A Zn atom (bonded to 4 O; 3.95 Å from the defect) at an O vacancy (charge +2; the missing O was bonded to 4 In; nearest metals In at 2.2 Å, In at 2.4 Å, In at 2.4 Å, In at 2.4 Å and Zn at 3.6 Å) in amorphous oxide with a metal composition of In:Ga:Zn = 5:1:3 was studied in LAK on r²SCAN geometries (remark: such values missed their lab check; a learned potential made the glass), where its quadrupole coupling C_Q of ⁶⁷Zn equals -23.8 MHz.

Within HSE06 on r²SCAN geometries, a Zn atom (bonded to 3 O; to 4 O without the defect; 1.85 Å from the defect) at an O vacancy (charge 0; the missing O was bonded to 2 In and 2 Zn; nearest metals In at 1.7 Å, Zn at 1.9 Å, In at 2.1 Å, Zn at 2.1 Å and Ga at 3.4 Å) in a-InGaZnO4 at a low density of 5.24 g/cm³ (remark: such values missed their lab check; a learned potential made the glass) is found to have a quadrupole coupling C_Q of ⁶⁷Zn of 25.7 MHz.

Within r²SCAN, a Zn atom (bonded to 4 O; 2.64 Å from the defect) (the higher in coupling of 2 such) at interstitial H (charge +1; as a hydroxyl; nearest metals Zn at 2.5 Å, Zn at 2.5 Å, Zn at 2.6 Å, Zn at 2.6 Å and Zn at 2.6 Å) in indium zinc oxide (amorphous, 1 In per 3 Zn) (remark: such values missed their lab check; a learned potential made the glass; includes a lasting rearrangement of the glass) is found to have a quadrupole coupling C_Q of ⁶⁷Zn of 18.8 MHz and a field-gradient asymmetry η of 0.17.

Within r²SCAN, a Zn atom (bonded to 4 O at 1.95 to 2.04 Å) in amorphous In-Ga-Zn oxide (In:Ga:Zn = 1:1:4) (defect-free, quenched sample 3) (remark: such values missed their lab check; a learned potential made the glass) is found to have a quadrupole coupling C_Q of ⁶⁷Zn of -17.1 MHz and a field-gradient asymmetry η of 0.55.

Within HSE06 on r²SCAN geometries, a Zn atom (bonded to 4 O; 2.57 Å from the defect) at interstitial H (charge -1; as a hydroxyl; nearest metals Ga at 2.3 Å, Zn at 2.6 Å, Ga at 2.7 Å, Zn at 2.9 Å and Zn at 3.3 Å) in amorphous oxide with a metal composition of In:Ga:Zn = 1:3:2 (remark: such values missed their lab check; a learned potential made the glass; metals trap two of the electrons, and in HSE06 such forms are almost never as stable as charge +1) is found to have a quadrupole coupling C_Q of ⁶⁷Zn of 14.2 MHz.

Within HSE06 on r²SCAN geometries, a Zn atom (bonded to 4 O; 2.36 Å from the defect) at interstitial H (charge +1; as a hydroxyl; nearest metals Ga at 2.3 Å, Zn at 2.4 Å, Zn at 2.5 Å, Zn at 2.6 Å and In at 3.1 Å) in amorphous oxide with a metal composition of In:Ga:Zn = 1:1:2 (remark: such values missed their lab check; a learned potential made the glass) is found to have a quadrupole coupling C_Q of ⁶⁷Zn of -17.3 MHz.

A Zn atom (bonded to 4 O; 2.70 Å from the defect) at an O vacancy holding two H (charge +2; as one H on metal and a hydroxyl; the missing O was bonded to 2 Ga and 1 Zn; nearest metals Ga at 1.8 Å, Ga at 1.9 Å, Zn at 2.3 Å, Zn at 2.7 Å and Zn at 3.6 Å) in gallium zinc oxide (amorphous, 1 Ga per 2 Zn) was studied in HSE06 on r²SCAN geometries (remark: such values missed their lab check; a learned potential made the glass), where its quadrupole coupling C_Q of ⁶⁷Zn equals 22.6 MHz.

Within HSE06 on r²SCAN geometries, a Zn atom (bonded to 3 O; to 4 O without the defect; 1.59 Å from the defect) at an O vacancy (charge 0; the missing O was bonded to 2 Ga and 1 Zn; nearest metals Zn at 1.6 Å, Ga at 1.6 Å, Ga at 1.6 Å, Ga at 3.1 Å and Ga at 3.3 Å) in amorphous oxide with a metal composition of In:Ga:Zn = 1:2:1 (remark: such values missed their lab check; a learned potential made the glass) is found to have a quadrupole coupling C_Q of ⁶⁷Zn of -13.3 MHz.

A Zn atom (bonded to 5 O; 3.81 Å from the defect) at an O vacancy holding one H (charge +1; as H on metal; the missing O was bonded to 1 Ga and 2 Zn; nearest metals Ga at 1.9 Å, Zn at 2.0 Å, Zn at 2.6 Å, Zn at 2.8 Å and Zn at 2.9 Å) in gallium zinc oxide (amorphous, 1 Ga per 5 Zn) was studied in r²SCAN (remark: such values missed their lab check; a learned potential made the glass; includes a lasting rearrangement of the glass), where its quadrupole coupling C_Q of ⁶⁷Zn equals 17.3 MHz and its field-gradient asymmetry η equals 0.72.

A Zn atom (bonded to 5 O; 3.66 Å from the defect) at an O vacancy holding one H (charge -1; as H on metal; the missing O was bonded to 4 Zn; nearest metals Zn at 1.8 Å, Zn at 1.9 Å, Zn at 2.4 Å, Zn at 2.6 Å and Zn at 3.2 Å) in indium zinc oxide (amorphous, 1 In per 5 Zn) was studied in HSE06 on r²SCAN geometries (remark: such values missed their lab check; a learned potential made the glass; it may ionize in a larger cell; metals trap two of the electrons, and in HSE06 such forms are almost never as stable as charge +1), where its quadrupole coupling C_Q of ⁶⁷Zn equals -13.2 MHz.

A Zn atom (bonded to 5 O; 3.99 Å from the defect) at interstitial H (charge -1; as a hydroxyl; nearest metals Ga at 2.4 Å, Zn at 2.6 Å, Zn at 2.8 Å, In at 2.9 Å and Ga at 3.0 Å) in amorphous oxide with a metal composition of In:Ga:Zn = 4:2:3 was studied in r²SCAN (remark: such values missed their lab check; a learned potential made the glass; metals trap two of the electrons, and in HSE06 such forms are almost never as stable as charge +1), where its quadrupole coupling C_Q of ⁶⁷Zn equals 18.5 MHz and its field-gradient asymmetry η equals 0.32.

A Zn atom (bonded to 4 O at 1.90 to 2.01 Å) in amorphous In-Ga-Zn oxide (In:Ga:Zn = 1:3:6) (defect-free, quenched sample 2) was studied in LAK on r²SCAN geometries (remark: such values missed their lab check; a learned potential made the glass), where its quadrupole coupling C_Q of ⁶⁷Zn equals 18.4 MHz.

A Zn atom (bonded to 4 O; 2.78 Å from the defect) at interstitial H (charge -1; as a hydroxyl; nearest metals Ga at 2.3 Å, In at 2.4 Å, Zn at 2.7 Å, In at 2.7 Å and Zn at 2.8 Å) in amorphous oxide with a metal composition of In:Ga:Zn = 2:1:2 was studied in HSE06 on r²SCAN geometries (remark: such values missed their lab check; a learned potential made the glass; it may ionize in a larger cell; metals trap two of the electrons, and in HSE06 such forms are almost never as stable as charge +1), where its quadrupole coupling C_Q of ⁶⁷Zn equals -15.8 MHz.

Within HSE06 on r²SCAN geometries, a Zn atom (bonded to 5 O at 2.01 to 2.16 Å) in amorphous oxide with a metal composition of In:Ga:Zn = 3:2:1 (defect-free, quenched sample 1) (remark: such values missed their lab check; a learned potential made the glass) is found to have a quadrupole coupling C_Q of ⁶⁷Zn of -12.4 MHz.

Within LAK on r²SCAN geometries, a Zn atom (bonded to 4 O; 3.46 Å from the defect) at interstitial H (charge +1; as a hydroxyl; nearest metals Zn at 2.3 Å, Zn at 2.4 Å, In at 2.4 Å, Zn at 2.4 Å and In at 2.8 Å) in indium zinc oxide (amorphous, 1 In per 2 Zn) (remark: such values missed their lab check; a learned potential made the glass) is found to have a quadrupole coupling C_Q of ⁶⁷Zn of 34.0 MHz.

A Zn atom (bonded to 5 O; 3.18 Å from the defect) at interstitial H (charge -1; as a hydroxyl; nearest metals In at 2.6 Å, In at 2.7 Å, Zn at 2.8 Å, Ga at 2.8 Å and Zn at 3.2 Å) in amorphous oxide with a metal composition of In:Ga:Zn = 2:1:1 was studied in r²SCAN (remark: such values missed their lab check; a learned potential made the glass; it may ionize in a larger cell; metals trap two of the electrons, and in HSE06 such forms are almost never as stable as charge +1), where its quadrupole coupling C_Q of ⁶⁷Zn equals -19.6 MHz and its field-gradient asymmetry η equals 0.58.